Computed values

formula; space group; functional; formation energy [eV atom⁻¹]; experiment
In5Cs3F12; Im-3m; r2SCAN+rVV10; -2.5; -
CaSc3O2N2; Cmmm; DFT (r2SCAN); -2.7; -
Y2ON; I41/amd; DFT (r2SCAN); -2.6; -
ZrCl2; P63/mmc; r2SCAN+rVV10; -2.0; ZrCl2 (phase not stated): formation enthalpy -502 kJ/mol (298.15 K)
LiSiC2; P-4n2; DFT (r2SCAN); 0.4; -
Ta2CaO6; P-31m; DFT (r2SCAN); -3.3; -
Be8Ni4Ge; I4/m; DFT (r2SCAN); -0.3; -
Zr3B4P; P-6m2; DFT (r2SCAN); -1.1; -
PbCa2GeTe4; Cm; r2SCAN+rVV10; -1.1; -
Cu5Li16Ge5Te3; R3m; DFT (r2SCAN); -0.5; -
SrThOs4B4; F222; DFT (r2SCAN); -0.4; -
HgSO4; Pmn21; r2SCAN+rVV10; -1.2; formation enthalpy -1.216 eV/atom (orthorhombic, 298 K)
LiZr4Rh4Cu3Sn4; P-43m; r2SCAN+rVV10; -0.6; -
BeCaGe; I41md; DFT (r2SCAN); -0.4; -
K5O2Br3; P4/mbm; r2SCAN+rVV10; -1.7; -
Li2CdBr4; Cmmm; r2SCAN+rVV10; -1.4; -